Simulation summary

- (101) face of α-cristobalite (SiO₂) bearing 4.9 single silanols (≡Si–OH) per square nanometre, reaction Mg-O-H* + SiCl4 → Mg-O-SiCl3* + HCl (next cycle's ligand exchange; following O-H* + MgCp2 → O-Mg(C5H5)* + CpH and then O-Mg(C5H5)* + H2O → O-Mg(OH)* + CpH; the grafted Mg is bonded to two O and one OH of the surface), 1.63 nm² supercell: r2SCAN+rVV10 (remark: this method missed its lab check on barriers; a higher saddle may lie on the way; the starting surface has a lower form) activation energy from an intermediate 0.40 eV, energy of the activated complex with the isolated reactants taken as zero -1.08 eV, activation energy of the back reaction from an intermediate 0.21 eV, overall Ea (max. rise from any state to a later state, incl. desorption) 0.74 eV
- O interstitial in amorphous In-Ga-Zn-O (In:Ga:Zn = 1:2:1): DD-PBE0 (remark: a learned potential made the glass; not checked against measurements; it may sooner change its charge at most sites; a lower hop is often missed) standard deviation over sites of the lowest single-hop barrier (charge 0, the O-O bond passes to another pair of O) 0.27 eV
- bulk diffusion of Mg in Mo: RPBE (remark: the same calculation in r2SCAN missed its lab check) substitutional Mg energy relative to the most stable Mg site there 0.00 eV, ΔE(Mg_Mo–V_Mo) vs. the lowest-energy Mg configuration there 2.62 eV
- CH₃CH(CH₃)OH* → CH₃C(CH₃)OH* + H* on Ir(111) at an hfac precoverage of 1.9 nm⁻², 1.61 nm² cell, hfac: hexafluoroacetylacetonate: RPBE//rev-vdW-DF2 (remark: the barrier may be too low, as DFT didn't follow the whole path; any barrier to entering the layer is left out) transition-state energy relative to the gas-phase reactant 0.90 eV
- ZB InP, defect pair of carbon replacing phosphorus and carbon replacing phosphorus, charge +2, Cs symmetry, local vibrational mode: the 3rd highest of 5, in a phonon gap: r2SCAN (remark: its lab check passed, but had no case like this; less sure, as it changed much with one k-point) harmonic vibrational frequency shift on substituting ¹³C for both ¹²C atoms of the defect -7.6 cm^-1
- bare W(110), surface W atom (bonded to 10 W, and to Cl and Si of the adsorbate; 0.1 Å above the adsorbate-free surface's top heavy atom) beside intact adsorbed SiH2Cl2, coverage 0.88 per nm²: r2SCAN on r2SCAN+rVV10 geometries (remark: at best metastable, as a reacted form is lower) net Bader charge of the tungsten atom in the ground state 0.24 e, Bader atomic charge q(W) in the core-hole final state, hole charge counted -0.36 e
- hexagonal Ta₂AlC (space group P6₃/mmc, hexagonal), gold diffusion by exchange with a vacancy, occupying the Al lattice site, associated with a missing Al atom: PBEsol on r2SCAN geometries (remark: the same calculation in r2SCAN missed its lab check; diffusion in real samples may be far faster) activation energy of diffusion with equilibrium vacancies, referenced to bulk Al 3.76 eV
- wurtzite AlN (space group P63mc), C on N's site next to Zr on Al's site, charge +1, spin 1/2, about C3v symmetry: HSE06 total aluminum spin population 0.03 electrons, total carbon spin population 0.65 electrons, total nitrogen spin population 0.18 electrons, total zirconium spin population 0.14 electrons
- TiN (space group Fm-3m), cleavage through a sheet of Si on N sites in the (100) plane, 2.79 Si per nm² or 1 per 4 primitive cells of the plane, neutral cell, cut between atomic planes 2.12 Å apart, with Ti and N outermost on both sides, with Si on the relaxed surface after cleaving: r2SCAN electron work function (of the face with Si) 4.28 eV
- net deposition reaction Mo(PF₃)₆ (g) + 4 Si₂Cl₆ (g) -> MoSi₂ (s) + 6 SiCl₄ (g) + 6 PF₃ (g): ωB97M-V with measured sublimation enthalpies and rev-vdW-DF2's formation energy of the solid (remark: this method missed its lab check) enthalpy of reaction at 298 K -0.01 eV
- amorphous Ga-Zn-O with Ga:Zn = 2:1, Zn atom (bonded to 4 O; 3.42 Å from the defect) at an O vacancy (charge 0; the missing O was bonded to 3 Ga; nearest metals Ga at 1.4 Å, Ga at 1.6 Å, Ga at 2.0 Å, Zn at 3.4 Å and Ga at 3.5 Å): HSE06 on r2SCAN geometries (remark: such values missed their lab check; a learned potential made the glass; the sign means little, as η is near 1) ⁶⁷Zn NQCC (C_Q) -20.4 MHz
- bare β-Ga2O3(010), surface Ga atom (bonded to 4 O, and to C of the adsorbate; 0.3 Å above the adsorbate-free surface's top heavy atom) beside reacted hexafluorobutadiene (split into F (on Ga) and C4F5 (on Ga and O)), coverage 0.73 per nm²: HSE06 ΔSCF on r2SCAN+rVV10 geometries (remark: its lab check passed, but had no case like this; the surface is metastable, as it has a lower form; other products may be lower) Ga 2p3/2 binding energy shift relative to the substrate peak 0.42 eV
- aqueous cleavage of the Ge-Ge bond of Ge(OGeH3)2(GeH3)-GeH3 (a cluster model of germanium under its native oxide) by water, model with 3 extra explicit waters, reacting associatively in pure water: ωB97M-V/C-PCM//B3LYP-D4 (remark: this method missed its lab check; the change with temperature is unreliable; ωB97M-V's barriers for Ge and SiGe are far above those from measured etch rates) decadic logarithm of the Eyring–Polanyi rate per bond in s⁻¹ at 80 °C in neat water -10.3, decadic logarithm of the Eyring–Polanyi rate per bond in s⁻¹ at 160 °C in neat water -7.8
- Y/H co-doped o-HfO₂ (nonpolar Pbcn, Y on 6.25% of cation sites, H on 3.12% of anion sites), fully relaxed Hf₃₀Y₂O₆₂H₂ supercell, one special quasi-random structure: r2SCAN+rVV10 (remark: not checked against measurements) energy referenced to the polar Pca21 structure 82.5 meV per formula unit
- tetragonal GaAlSb₂ (space group P4̄m2, tetragonal), tungsten replacing aluminum, ordered alloy: r2SCAN+rVV10 (remark: this charge state isn't settled) net atomic charge of W from Bader analysis, defect charge state 0 0.49 e
- cubic Y₂O₃ (space group Ia3̄, cubic), defect pair of calcium replacing yttrium and nitrogen replacing oxygen, lowest-energy configuration for each charge state: HSE06 (remark: the supercell may bias an open shell's anisotropy; its two charges lie on unlike sites or axes; not checked against measurements) thermodynamic transition level ε(+1/-1) relative to the valence band maximum at a hydrostatic volumetric strain of -1.5% 2.172 eV, thermodynamic transition level ε(+1/-1) relative to the valence band maximum at a hydrostatic volumetric strain of +1.5% 2.144 eV, charge transition level ε(+1/-1) relative to the VBM at -2% biaxial strain in the (001) plane, most favorable defect orientation 2.252 eV, charge transition level ε(+1/-1) relative to the VBM at +2% biaxial strain in the (001) plane, most favorable defect orientation 2.140 eV, (+1/-1) charge transition level above the VBM at -1% strain under uniaxial stress along [110], most favorable defect orientation 2.193 eV, (+1/-1) charge transition level above the VBM at +1% strain under uniaxial stress along [110], most favorable defect orientation 2.153 eV